Calculated properties

[PBEsol+D3(BJ)] C2H6Hg (space group P2_1/c, #14), at p = 1 GPa: hole mass (harmonic mean over directions) = 1.467 m_e
[r2SCAN] Ce2PdPt5Al4 (space group Cmmm): net moment = 0.18 μB per atom